We ran rVV10 on SrCdO2 [P4/mmm] and found that its volume is 15.6 Å³ per atom.
When GeSiCSn [R3m] is calculated with GGA-PBE, the volume is 19.1 Å³ per atom.